Computed values

* TiN(111), with a full layer of O in the places of the next N, and H on one O in three, reaction O-H* + Si(nPr)(OMe)3 → O-Si(nPr)(OMe)2* + MeOH (Si(nPr)(OMe)3 = trimethoxy(propyl)silane), 0.93 nm² cell: RPBE//r2SCAN+rVV10 (remark: r2SCAN+rVV10 missed its lab check on barriers; includes a surface proton's move) activation barrier from the adsorbed state 1.69 eV
* Al$_{3}$Zr [I4/mmm], cobalt at the aluminum position (Co$_{\mathrm{Al}}$), 4d Wyckoff site of Al, ZrAl3 structure type, Pearson symbol tI16: RPBE + defect scattering theory (remark: not checked against measurements; it's magnetic in only some functionals) isotropic average of the dilute-limit defect resistivity per at.% 42.6 μΩ cm per at.%
* H at an interstitial site near the interface between HfO$_{2}$/SiO$_{2}$ and strained Si$_{0.75}$Ge$_{0.25}$(001) (in-plane lattice parameter of Si), in Si$_{0.75}$Ge$_{0.25}$, 6.6 Å from the lower Si$_{0.75}$Ge$_{0.25}$(001)/SiO$_{2}$ interface (no. 4), bonded to 2 Si for q = +1 and 1 Si for q = -1: TASK (remark: one site in one model; a metastable level in HSE06; the same calculation in HSE06 missed its lab check) Fermi level position above the Si$_{0.75}$Ge$_{0.25}$ VBM where the stable charge state changes between +1 and 0 0.53 eV, Fermi level position above the Si$_{0.75}$Ge$_{0.25}$ VBM where the stable charge state changes between 0 and -1 0.23 eV
* Si-I, interstitial carbon adjacent to substitutional indium (C$_{\mathrm{i}}$–In$_{\mathrm{Si}}$), charge 0, spin 1/2, about Cs symmetry, nucleus: Si with 1 C at 1.80 Å, 3 Si at 2.33 to 2.48 Å and 1 In at 3.02 Å, 1.8 Å from the atom with the most spin: r2SCAN on HSE06 geometries (remark: sensitive to the k-mesh; rough, as it's sensitive to the k-mesh; the isotropic part lacks core polarization) isotropic part of the ²⁹Si hyperfine tensor 29.0 MHz, ²⁹Si anisotropic HFCC A$_{aniso}$ (A∥ = A$_{iso}$ + 2A_aniso) -1.25 MHz